Simulation summary

crystal & space group & method & r2SCAN resistivity of a square wire of width 8 nm at 300 K [μΩ·cm] \\
\hline
Ir2P & Fm-3m & DFT-r2SCAN & 13.1 \\